Calculated properties

clean Si(001)-2×1, band of the symmetric Si-Cl stretch of Cl bonded to Si (mixed with the Si-Si stretch of SiH bonded to two Cl and Si; one mode per cell) at the reacting site after the step SiH2Cl2(g) → SiHCl2* + H* (at the two atoms of one dimer (bare Si and bare Si)), 2.4 nm² cell by r²SCAN+rVV10 (remark: the product may have lower forms) => harmonic wavenumber 537 cm-1
α-quartz silicon(IV) oxide, complex of a B dopant on a Si site and the O vacancy, charge +1, C1 symmetry, local vibrational mode: the highest of 4, mainly a stretch of O-B by RPBE at r²SCAN's lattice (remark: its lab check passed, but had no case like this) => harmonic wavenumber 1344 cm-1